{"formula": "hexagonal Y-Ni-Zn compound YNiZn4", "sg": "P-6m2, hexagonal", "case": "Ga on the Zn site (8-fold site), 4.17% Ga doping", "xc": "r2SCAN meta-GGA", "lattice constant a [Å]": 5.134, "lattice constant c [Å]": 4.148, "mean distance from the doped site to its 8 nearest neighbours [Å]": 2.575, "change in volume per atom [%]": 0.128}
{"formula": "tetragonal vanadium tantalum niobium carbide (VTa2NbC4)", "sg": "I-4m2, tetragonal", "case": "neutral vanadium-on-Ta antisite defect (site 1 of 2), 32 atoms per supercell", "xc": "HSE06 hybrid DFT", "density of states within about 0.4 eV of the Fermi level [states/eV per atom]": 0.320}
{"formula": "orthorhombic Zr4Pt2Pd2AlGa3", "sg": "Imm2, orthorhombic", "xc": "SG4", "theoretical band gap [eV]": 0.00}
{"formula": "FrCdI3", "sg": "C2/m", "case": "(001) surface, 12.2 Å film", "xc": "HSE06 hybrid DFT", "theoretical smallest direct gap [eV]": 4.124}
{"formula": "monoclinic ScBiGa4Al2N8", "sg": "Pm, monoclinic", "xc": "r2SCAN meta-GGA", "mean electron effective mass [electron masses]": 0.65}
{"formula": "tetragonal Ti-Ru-Au compound Ti2RuAu", "sg": "P4/mmm, tetragonal", "case": "(110)-oriented surface, thickness t = 6.4 Å", "xc": "DFT (PBEsol)", "work function [eV]": 4.39}
{"formula": "orthorhombic Sr-Sc-Pt-Zn compound Sr2ScPt4Zn3", "sg": "C222, orthorhombic", "xc": "optB88-vdW", "density of states within about 0.4 eV of the Fermi level [states/eV per atom]": 0.437}
{"formula": "tetragonal Hf2CN", "sg": "P4/nmm, tetragonal", "case": "(100)-oriented surface, thickness t = 4.8 Å", "xc": "HSE06 hybrid DFT", "density of states within about 0.2 eV of the Fermi level [states/eV per atom]": 0.345}
{"formula": "tetragonal PuOCl", "sg": "P4/nmm, tetragonal", "xc": "HSE06 hybrid DFT", "largest spin moment on one atom [μB]": 4.346}
{"formula": "SnGe3O8", "sg": "C2", "case": "Al substituting for Ge (site 2 of 2), 1 in 6", "xc": "PET-OMat-S+D3(BJ) (machine-learned potential)", "remark": "doubtful: it relaxed to a cell whose proportions differ from the given one's by over 8%", "substitution energy [eV]": -1.00}
{"formula": "Co5Te6", "case": "(10-11) film, about 11 Å thick, with Se for the outermost Te", "xc": "r2SCAN meta-GGA", "work function [eV]": 4.78}
{"formula": "rhombohedral Fe-Ir-Pd compound FeIr2Pd", "sg": "R-3m, rhombohedral", "case": "(11-20)-oriented surface, thickness t = 5.4 Å", "xc": "r2SCAN meta-GGA", "net magnetic moment [μB per atom]": 0.80}
{"formula": "orthorhombic GeSi6C", "sg": "Pmm2, orthorhombic", "case": "neutral vacant C site, 32 atoms per supercell", "xc": "GFN1-xTB (tight binding)", "density of states within about 0.4 eV of the Fermi level [states/eV per atom]": 0.232}
{"formula": "monoclinic titanium zirconium tantalum selenide (TiZr2TaSe8)", "sg": "C2/m, monoclinic", "case": "Te on the Se site (site 1 of 4), 1 out of 16", "xc": "MS1", "density of states within about 0.4 eV of the Fermi level [states/eV per atom]": 0.336}
{"formula": "tetragonal Rh-In-Sn compound Rh2In2Sn", "sg": "P4/mbm, tetragonal", "case": "(100)-oriented surface, thickness t = 10.6 Å", "xc": "optPBE-vdW", "remark": "doubtful: it includes the strain energy of another functional's geometry", "surface energy [J/m²]": 1.15}
{"formula": "hexagonal Mn-Ni compound Mn3Ni", "sg": "P63/mmc, hexagonal", "case": "(0001)-oriented surface, thickness t = 7.8 Å", "xc": "DFT (PBEsol)", "surface energy [J/m²]": 3.14}
{"formula": "orthorhombic Y-Au-Al compound Y4Au3Al", "sg": "Pmm2, orthorhombic", "case": "neutral vacant Al site, 32 atoms per supercell", "xc": "r2SCAN+SOC", "density of states within about 0.4 eV of the Fermi level [states/eV per atom]": 0.736}
{"formula": "orthorhombic hafnium cobalt boride (Hf2Co5B4)", "sg": "Fmmm, orthorhombic", "xc": "r2SCAN meta-GGA", "lattice constant a [Å]": 4.851, "lattice constant b [Å]": 8.709, "lattice constant c [Å]": 10.66}
{"formula": "KSrBi", "sg": "P63/mmc", "case": "(10-10) surface, 20.4 Å film", "xc": "HSE06 hybrid DFT", "remark": "doubtful: it includes the strain energy of another functional's geometry", "surface energy [J/m²]": 0.81}
{"formula": "monoclinic scandium zinc tin silicide (Sc6Zn6SnSi2)", "sg": "C2/m, monoclinic", "xc": "r2SCAN meta-GGA", "density of states within about 0.4 eV of the Fermi level [states/eV per atom]": 0.625, "energy of mixing from Sc2Zn2Sn and Sc2Zn2Si in the Cmmm structure [meV/atom]": 10.86}
{"formula": "tetragonal Ca-Ag-Ga-Al compound Ca2Ag3Ga4Al", "sg": "P-4m2, tetragonal", "case": "neutral vacant Ag site (8-fold site), 30-atom host supercell, chemical potentials taken from the elemental phases", "xc": "HSE06 hybrid DFT", "remark": "doubtful: it includes the strain energy of another functional's geometry", "formation energy [eV]": 1.14}
{"formula": "Hf4NbC5", "sg": "I4/m", "case": "(100) surface, 14.5 Å film", "xc": "HSE06 hybrid DFT", "work function [eV]": 3.62}
{"formula": "orthorhombic scandium germanide (ScGe3)", "sg": "Cmcm, orthorhombic", "case": "(001)-oriented surface, thickness t = 7.6 Å", "xc": "r2SCAN meta-GGA", "mean distance to the nearest neighbour [Å]": 2.573, "distance between the film's outermost nuclei [Å]": 5.933, "shortest distance between two atoms [Å]": 2.469}
{"formula": "tetragonal Y-Pt-Ag compound Y2Pt9Ag", "sg": "P4/mmm, tetragonal", "case": "neutral vacant Y site, 24-atom host supercell, chemical potentials taken from the elemental phases", "xc": "BEEF-vdW", "remark": "doubtful: it includes the strain energy of another functional's geometry", "formation energy [eV]": 4.89}